r2SCAN+rVV10 run on cesium potassium copper chloride CsKCuCl4 (P2_1/m, monoclinic) finished: average volume per atom = 28.7 Å³ per atom
r2SCAN+rVV10 run on sodium barium oxide NaBa2O (Cmme, orthorhombic) finished: average volume per atom = 44.4 Å³ per atom
r2SCAN+rVV10 run on SnGe2Br6 (P-3m1, trigonal) finished: average volume per atom = 30.7 Å³ per atom
r2SCAN+U run on Ca3Co2O6 (C2/c) finished: average volume per atom = 11.2 Å³ per atom
r2SCAN+rVV10 run on lanthanum magnesium antimonide La2MgSb2 (P4/mbm, tetragonal) finished: average volume per atom = 30.2 Å³ per atom
DFT (r2SCAN) run on CoNi3Ge2 (P-1) finished: average volume per atom = 12.0 Å³ per atom
DFT (r2SCAN) run on ordered Hf0.25Zr0.75 (Pmmn, orthorhombic) finished: average volume per atom = 23.2 Å³ per atom
DFT (r2SCAN) run on FrAm(SO4)2 (P-1, triclinic) finished: average volume per atom = 18.7 Å³ per atom
r2SCAN+rVV10 run on francium thulium silver chloride Fr2TmAgCl6 (Fm-3m, cubic) finished: average volume per atom = 29.8 Å³ per atom
r2SCAN+rVV10 run on lanthanum indium aluminum selenide LaIn2AlSe6 (C2/c, monoclinic) finished: average volume per atom = 28.3 Å³ per atom
r2SCAN+rVV10 run on nickel vanadium selenide NiV2Se5 (Cmcm, orthorhombic) finished: average volume per atom = 20.2 Å³ per atom
r2SCAN+rVV10 run on Rb2HfBr4Cl2 (C2/m) finished: average volume per atom = 31.3 Å³ per atom